Task: estimate the harmonic transition-state theory on rev-vdW-DF2 result for *HCHO → *CH2 + *O on Rh(111) predosed with fluorine to 11.9 atoms nm⁻² (simulation cell of 1.01 nm² in the surface plane) (remark: this method missed its lab check on clean surfaces' barriers; the barrier may be too high, as the path starts above the reactants' lowest state; the layer rearranges into a higher form than its reference, and a lower one may exist).
Answer: log10 k_fwd (s⁻¹) at 200 °C -20.0, log10 k_fwd (s⁻¹) at 300 °C -14.4, log10 k_fwd (s⁻¹) at 400 °C -10.5, log10(k_rev/s⁻¹) at 300 °C, per site at unit coverages -4.9 and log10 of the reactive sticking coefficient at 300 °C, neglecting site blocking by the layer -21.1

Q: What does HSE06 ΔSCF on r2SCAN+rVV10 geometries give for a C atom (in C4H10AlO; bonded to 3 H and Al) of reacted AlMe2(OiPr) (split into C4H10AlO (on Ga and N) and CH3 (on Ga)) on bare GaN (10-10) substrate (surface coverage 1.01 nm⁻²) (remark: not checked against measurements; other products may be lower)?
A: The chemical shift of the carbon 1s binding energy relative to carbon bound to 3 H and Al in dimethylaluminium isopropoxide vapour is -0.85 eV.

Task: estimate the r2SCAN ΔSCF on r2SCAN+rVV10 geometries result for a C atom (in C9H22N3, which has no bond to the surface; bonded to H, N and 2 C; one of 2 alike) of reacted N,N'-diisopropyl-N'',N''-dimethylguanidine (turned into C9H22N3 (with H from the slab, with no bond to the surface)) on SiO2(101) (α-cristobalite, single SiOH: 4.9 nm⁻²) (surface coverage 0.61 nm⁻²) (remark: not checked against measurements; other products may be lower).
Answer: core-level C 1s binding-energy shift (relative to C bonded to H, N and 2 C in gaseous Hguan, a mean over 2 such atoms) 1.00 eV, initial-state part of the C 1s shift (relative to C bonded to H, N and 2 C in gaseous Hguan, a mean over 2 such atoms) 1.51 eV and final-state (screening) part of the C 1s shift (relative to C bonded to H, N and 2 C in gaseous Hguan, a mean over 2 such atoms) -0.51 eV

Task: estimate the HSE result for a complex of a La atom occupying a Hf lattice site and a Ta atom occupying a Hf lattice site in monoclinic HfO2 in P2_1/c (energetically preferred configuration in each charge state) (remark: not checked against measurements).
Answer: hydrostatic strain-induced shift in formation energy for charge state q = 0 at ΔV/V = -1.5% 188 meV, hydrostatic strain-induced shift in formation energy for charge state q = 0 at ΔV/V = +1.5% -207 meV, change in defect formation energy at -2% biaxial strain in the (001) plane for charge state 0 318 meV, change in defect formation energy at +2% biaxial strain in the (001) plane for charge state 0 -377 meV, change in defect formation energy at -1% strain under uniaxial stress along [100], charge state 0 61 meV and change in defect formation energy at +1% strain under uniaxial stress along [100], charge state 0 -70 meV

Task: estimate the HSE06+D3(BJ) result for an O vacancy near the interface of amorphous Al2O3 on one-layer MoS2 (interface 2, depth 5.3 Å into a-Al2O3, 3 aluminum neighbors) (remark: one site in one model; one charge is only metastable; a nearby site is lower; a lower state of another sort isn't counted; not converged with the cell's size; a lower structure may be missing; this method missed its lab check; includes rebonding).
Answer: mass-weighted structural difference between the equilibrium geometries in charge states +2 and 0 11.0 amu^½ Å

Q: What does rev-vdW-DF2 give for adsorbed CH2CCHC → adsorbed CHCCHC + adsorbed H on θ-CuAl2(101) with Al/Cu termination (remark: this method missed its lab check; the surface itself rearranges)?
A: The forward activation barrier from the adsorbed reactant is 1.52 eV.

Task: estimate the PBEsol on r2SCAN geometries result for Mn in solid solution in Ni2Si in Pnma (chemical-potential range limited by precipitation of the pure elements or by vacancies forming spontaneously, without other compounds as competing phases) (remark: the same calculation in r2SCAN missed its lab check).
Answer: activation energy for Ni-vacancy-mediated diffusion at equilibrium under Ni-rich conditions, referenced to the most stable site 3.35 eV and activation energy for Ni-vacancy-mediated diffusion at equilibrium under Si-rich conditions, referenced to the most stable site 1.56 eV

Task: estimate the GGA-PBEsol result for the band of the Mo-O stretch of O bonded to two Ga and Mo (mixed with the Ga-O stretch of O bonded to two Ga and Mo; skeletal bend at Ga bonded to five O; one mode per cell) at the reacting site after the step MoO2Cl2 → MoO2Cl* + Cl* on bare (010) facet of β-phase Ga2O3 (lateral cell size 1.4 nm²) (remark: such values missed their lab check in r2SCAN+rVV10; other bonds also changed, which the equation doesn't show; the product may have lower forms).
Answer: wave number (harmonic) 651 cm⁻¹

Q: What does HSE06 ΔSCF on r2SCAN+rVV10 geometries give for an N atom (in C4H12N2Sn; bonded to 2 C and Sn; one of 2 alike) of the adsorbed product of the step O-H* + O-Sn(NMe2)3* → (O)2Sn(NMe2)2* + HNMe2 (earlier: Sn(NMe2)4 binds at O-H and loses NMe2 as HNMe2) on a-InGaZnO4 functionalized with OH at 6.9 groups/nm² (surface coverage 0.86 nm⁻²) (remark: its lab check passed, but had no case like this; one small patch, and a learned potential made the glass; the surface is metastable, as it has a lower form; the product may have lower forms)?
A: The N 1s binding energy (referenced to the vacuum level of the adsorbate-free surface, calibrated to one measured line) is 402.46 eV.

Q: What does RPBE give for diffusion of the Zn_Ni-V_Ni complex in Ni (path: the lowest for long-range travel) (remark: this method missed its lab check)?
A: The migration volume (positive if pressure raises the barrier) is 1.9 Å³, the dE_m/dε for in-plane biaxial strain, (111) plane (ε > 0 in tension, min. over orientations) is -32 meV/%, the maximum ∂Em/∂ε_biax over orientations, (111) plane, tensile strain positive is -28 meV/%, the lowest (signed) strain coefficient of the migration energy among orientations, under uniaxial tension along [100] is -77 meV/% and the max. dE_m/dε over orientations (uniaxial stress ∥ [100], tensile ε > 0) is 37 meV/%.

Q: What does LDA on r2SCAN+rVV10 geometries give for a w-AlN(0001) capacitor (Pt(111) electrodes, shorted, V = 0) (8 cation planes thick, fcc Pt strained to fit the film, abrupt single-domain model, with 1/3 N removed for each outermost cation at its top interface, polarized toward the top interface) (remark: the same calculation in HSE06 missed its lab check; an electrode reconstructed)?
A: The EC − EF at the interface that the polarisation points away from is 3.03 eV, the Φn (P pointing toward the interface) is 1.15 eV, the φBp at the interface where P points from the electrode into the film is 1.23 eV and the p-type Schottky barrier with polarisation pointing towards the interface is 3.11 eV.

Task: estimate the rev-vdW-DF2 result for SiH3CH3 adsorbed on Co/Si-terminated CoSi2(110) (remark: this method missed its lab check on binding energies; some starts fell apart, so it may be short-lived).
Answer: adsorption Gibbs free energy ΔG_ads(T, p) at T = 200 °C and p = 10 Pa, harmonic approximation 0.73 eV, adsorption Gibbs free energy ΔG_ads(T, p) at T = 300 °C and p = 10 Pa, harmonic approximation 0.93 eV and adsorption Gibbs free energy ΔG_ads(T, p) at T = 400 °C and p = 10 Pa, harmonic approximation 1.13 eV